When the reaction Ru(cyclo[C(CHCH3)CHCHCHCH])(dmpd)* → Ru(dmpd)* + cyclo[C(CHCH3)CHCHCHCH]* on Ru(0001) (dmpd: 2,4-dimethylpentadienyl) is calculated with rev-vdW-DF2 (remark: the barrier may be far too high, as the path may not begin at the reactant's lowest pose), the d(Ru–C) at the transition state for the bond being cleaved is 2.64 Å, the rigid-slab imaginary frequency at the first-order saddle point, given as a positive number is 22 cm^-1, the Q_ads^TS (Bader, net) is -0.46 e and the ZPE correction to the forward barrier is 0.08 eV.